MACE-MPA-0 (machine-learned potential) run on Pb₃CdTeSe₃ (Cm), on the lattice of Pb3GeTeSe3 finished: lowest optical phonon frequency at Γ (imaginary shown as negative) = 20.57 cm^-1
PBE run on Mg3ZnO4 (Pm-3m), -1% biaxial strain in the (001) plane finished: lowest optical phonon frequency at Γ (imaginary shown as negative) = 171.8 cm^-1
r2SCAN run on V₂Ta Laves phase (Fd3̄m), +1% uniaxial strain along [001] finished: lowest optical phonon frequency at Γ (imaginary shown as negative) = 128.9 cm^-1
PET-OMat-S (machine-learned potential) run on Mg5S4Se (R3m) finished: lowest optical phonon frequency at Γ (imaginary shown as negative) = 42.33 cm^-1
PBE run on HfSTe, sheet, -0.5% biaxial strain in its plane finished: lowest optical phonon frequency at Γ (imaginary shown as negative) = 85.98 cm^-1
PBEsol run on AlN (aluminum nitride) finished: lowest optical phonon frequency at Γ (imaginary shown as negative) = 235.6 cm^-1, mean electronic dielectric constant ε_∞ = 4.563; vs observed: electronic permittivity 4.6
PBEsol run on Fe₃Pt (P4/mmm), on the lattice of MnFe3 finished: lowest optical phonon frequency at Γ (imaginary shown as negative) = 171.7 cm^-1
r2SCAN run on PtBi (platinum monobismuthide) (P6₃/mmc), on the lattice of MnBi finished: lowest optical phonon frequency at Γ (imaginary shown as negative) = 54.91 cm^-1
MACE-MPA-0 (machine-learned potential) run on Sr2ZrHfO6 (Pmm2) finished: lowest optical phonon frequency at Γ (imaginary shown as negative) = 44.64 cm^-1
SevenNet-0 (machine-learned potential) run on YNbO4 (P-4m2) finished: lowest optical phonon frequency at Γ (imaginary shown as negative) = -140.0 cm^-1
PBEsol run on ZrTiO₄ (Cmmm) finished: lowest optical phonon frequency at Γ (imaginary shown as negative) = -182.7 cm^-1
PBEsol run on Cd₄SSe₂Te (P3m1), +2% biaxial strain in the (0001) plane, other dimensions held finished: lowest optical phonon frequency at Γ (imaginary shown as negative) = 27.38 cm^-1
vdW-DF-cx run on tausonite (strontium titanate) finished: lowest optical phonon frequency at Γ (imaginary shown as negative) = 56.63 cm^-1
MACE-MPA-0 (machine-learned potential) run on theta-TaN (P-6m2), -3% biaxial strain in the (0001) plane, other dimensions held finished: lowest optical phonon frequency at Γ (imaginary shown as negative) = 479.5 cm^-1
PBEsol run on InGa2AlP4 (P-4m2), +1.5% uniaxial strain along [001] finished: lowest optical phonon frequency at Γ (imaginary shown as negative) = 68.43 cm^-1, mean electronic dielectric constant ε_∞ = 10.29, n_avg (long-wavelength limit, mean over directions) = 3.207
PBE+D3(BJ) run on Ga₂TeSe (P3̄m1), +1.5% uniaxial strain along [1-100], other dimensions held finished: lowest optical phonon frequency at Γ (imaginary shown as negative) = 18.62 cm^-1
PBE+D3(BJ) run on AgRbI₂ (P3̄m1) finished: lowest optical phonon frequency at Γ (imaginary shown as negative) = 47.07 cm^-1
PBE run on InScSi₂O₇ (C2) finished: lowest optical phonon frequency at Γ (imaginary shown as negative) = 126.5 cm^-1
PET-OMat-S (machine-learned potential) run on SnCuCsN₂ (P4̄m2) finished: lowest optical phonon frequency at Γ (imaginary shown as negative) = -44.40 cm^-1
vdW-DF run on Zn₂AsBr (R3m), +2.25% uniaxial strain along [11-20] finished: lowest optical phonon frequency at Γ (imaginary shown as negative) = 35.97 cm^-1
PBEsol run on Co₃Mo (Pm3̄m) finished: lowest optical phonon frequency at Γ (imaginary shown as negative) = 174.5 cm^-1
PET-MAD-S 1.6 (machine-learned potential) run on ZrVCSn (Pmm2) finished: lowest optical phonon frequency at Γ (imaginary shown as negative) = -82.17 cm^-1
PW91 run on LaYO₃ (lanthanum yttrium oxide) (P3m1), at 10 GPa finished: lowest optical phonon frequency at Γ (imaginary shown as negative) = 128.1 cm^-1
GFN1-xTB (tight binding) run on C3Si7 (Imm2) (remark: doubtful: it relaxed to a cell whose proportions differ from the given one's by over 8%) finished: lowest optical phonon frequency at Γ (imaginary shown as negative) = 126.5 cm^-1